Calculated properties

crystal & system & theory & remark & result \\
\hline
amorphous InGaZnO$_4$ & In atom (bonded to 6 O at 2.09 to 2.51 Å), non-defective cell, melt-quench realization 8 & HSE06 on r²SCAN geometries & such values missed their lab check, which had only other elements; a learned potential made the glass & quadrupole coupling C_Q of ¹¹⁵In -284 MHz \\
amorphous In$_2$O$_3$ & In atom (bonded to 4 O and 1 H; to 5 O without the defect; 2.03 Å from the defect) at interstitial H (charge -1; as H on metal; nearest metals In at 2.0 Å, In at 2.0 Å, In at 2.6 Å, In at 2.8 Å and In at 3.4 Å) & LAK on r²SCAN geometries & such values missed their lab check, which had only other elements; a learned potential made the glass; usually not the lowest form at this charge & quadrupole coupling C_Q of ¹¹⁵In 200 MHz \\
amorphous In-Ga-Zn-O (In:Ga:Zn = 10:1:1) & In atom (bonded to 5 O; 3.83 Å from the defect) at an O vacancy holding two H (charge 0; as two H on metals; the missing O was bonded to 3 In; nearest metals In at 1.7 Å, In at 2.3 Å, In at 2.3 Å, In at 3.1 Å and In at 3.6 Å) & r2SCAN meta-GGA & such values missed their lab check, which had only other elements; a learned potential made the glass & quadrupole coupling C_Q of ¹¹⁵In -281 MHz; field-gradient asymmetry η 0.38 \\